PtPd$_2$V (P2$_1$/m, monoclinic) by DFT (r2SCAN) → density of states at the Fermi level with spin-orbit coupling 0.70 per eV per atom
ordered Sn$_{0.2}$Ge$_{0.8}$Te (Immm, orthorhombic) by r2SCAN+rVV10 → R(450 nm) 81 %, R(550 nm) 77 %, R(633 nm) 80 %, R(650 nm) 81 %
Li3Co3CrO8 (C2/m) by r2SCAN+U → average electron effective mass 5.10 m_0
Nb$_2$TaTe$_6$ (C2/m, monoclinic) by r2SCAN+rVV10 → V/N 27.2 A^3/atom
ZnIrTi (Cmcm, orthorhombic), 193Ir Mössbauer resonance by DFT (r2SCAN) → Ir IS vs. Ir metal 1.48 mm/s
C$_{13}$H$_{10}$CdCl$_2$N$_6$ (P-1, triclinic) by r2SCAN+rVV10 → V/N 11.2 A^3/atom
ReK$_2$Rb$_3$O$_6$ (C2/m, monoclinic) by DFT (r2SCAN) → density-of-states mass of conduction electrons 2.2 m_0, conduction band effective density of states N$_c$ at room temperature 8e+19 cm^-3, energy separation to the next conduction band 0.19 eV, hole effective mass m$_h$* 9.5 m_0, hole DOS mass m$_{dh}$ 22 m_0, 300 K effective density of valence-band states N$_V$ 2.6e+21 cm^-3
Np$_3$Tl$_4$LiTe$_8$ (R-3m, rhombohedral) by r2SCAN+rVV10 → density of states at the Fermi level with spin-orbit coupling 0.42 per eV per atom
Rh$_2$Zr$_{13}$ (P-1, triclinic) by DFT (r2SCAN) → formation energy per atom -0.20 eV per atom
Pt$_4$Ni$_4$Fe$_3$ (Immm, orthorhombic) by DFT (r2SCAN) → average Bader volume of Fe 9.9 Å3, average Bader volume of Ni 10.7 Å3, average Bader volume of Pt 17.3 Å3
VZnO$_3$ (P-1, triclinic) by r2SCAN+U → 3d-projected electron count per Zn site in the occupied bands 9.9, centre of gravity of the occupied Zn 3d states with respect to the top of the valence band -5.76 eV, 3d-projected electron count per V site in the occupied bands 2.9, centre of gravity of the occupied V 3d states with respect to the top of the valence band -3.51 eV, 2p-projected electron count per O site in the occupied bands 5.0, centre of gravity of the occupied O 2p states with respect to the top of the valence band -4.01 eV
Ba3CrTa2O9 (C2/m) by r2SCAN+U → average electron effective mass 1.60 m_0